| formula | space group | method | volume per atom [Å^3/atom] |
|---|---|---|---|
| monoclinic CdZn₂P₂ | C2/m, monoclinic | DFT (r2SCAN) | 18.2 |